Calculated properties

compound & symmetry & case & functional & remark & spin-resolved residual resistivity for spin aligned with the starting magnetization [micro-ohm cm] & ρ$_{0}$↓ (↓ = spin antiparallel to the starting moments) [micro-ohm cm] \\
\hline
Ni2Si & Pnma & randomly placed Ni atoms on Si sites, 12.0 per 100 lattice sites, or 36% of the Si sites, begun with parallel moments, atoms at rest, averaged over directions & LDA + Kubo-Greenwood on PBEsol geometries & a cell changed shape, which a film might not allow & 120 & 120 \\